First-principles data

A sheet of GeSc2Se2Te2 was studied in rev-vdW-DF2, where its calculated smallest direct gap equals 0.651 eV. B2 PtSc was studied in PBE, where its density equals 11.05 g/cm³, its mean distance to the nearest neighbour equals 2.862 Å, its lattice constant a equals 3.304 Å and its mean distance from the Pt site to its 8 nearest neighbours equals 2.862 Å. In the lab, it shows a = 3.27 Å (CsCl type). Within PET-OMat-S (machine-learned potential), Ca2Mn2N (P4/mmm) is found to have a volume of 19.3 Å³ per atom. elpasolite Cs2NaLaCl6 (Fm-3m) was studied in PET-MAD-S 1.6 (machine-learned potential), where its bulk modulus equals 20 GPa. AlGa₂As₃ (Cm, no. 8) was studied in MACE-MPA-0 (machine-learned potential), where its shear modulus (Hill average) equals 32.59 GPa, its Young's modulus (Hill average) equals 84.95 GPa, its Poisson's ratio (Hill average) equals 0.303, its Vickers hardness (empirical estimate) equals 4.921 GPa, its longitudinal speed of sound in a polycrystal equals 5.022 km/s and its transverse speed of sound in a polycrystal equals 2.668 km/s. Within PBE, Pb₂Pd (I4/mcm, no. 140) (at 1 GPa) is found to have a density of states within about 0.2 eV of the Fermi level of 0.482 states/eV per atom. Within PBE+D4, 3R-copper indium oxide is found to have a lowest optical phonon at the zone centre (negative if imaginary) of 120.2 cm⁻¹. Hg₅CdSe₆ (Pm, no. 6) was studied in PET-OMat-S (machine-learned potential), where its formation energy equals -0.26 eV per atom. ZnAg₄V₃O₈ (C2/m, no. 12) was studied in r²SCAN, where its largest spin moment on one atom equals 1.780 μB. Within LDA, AlGa₂YN₄ (Pm, no. 6) is found to have a lattice constant a of 5.213 Å, a lattice constant b of 3.277 Å, a lattice constant c of 5.763 Å, a density of 5.251 g/cm³, a mean distance to the nearest neighbour of 1.927 Å and a β of the conventional cell of 90.20 °. Within PBE, VNbCN (P3m1) is found to have a formation energy of -0.74 eV per atom. TaWO5 (Amm2) was studied in PBE, where its density of states within about 0.2 eV of the Fermi level equals 0.436 states/eV per atom. Within rev-vdW-DF2, Nb₄SeTe₇ (Pm, no. 6) (remark: doubtful) is found to have a density of states within about 0.4 eV of the Fermi level of 0.763 states/eV per atom. Within SevenNet-l3i5 (machine-learned potential), SnSi₃O₈ (Immm, no. 71) (-3% equibiaxial strain in (001)) is found to have a volume of 8.6 Å³ per atom. Within PBE+D3(BJ), Mo₃TaSe₈ (Imm2, no. 44) is found to have a volume of 20.0 Å³ per atom. Within LDA, MoWSe₄ (P6̄m2, no. 187) (+3% equibiaxial strain in (0001)) is found to have a volume of 20.4 Å³ per atom.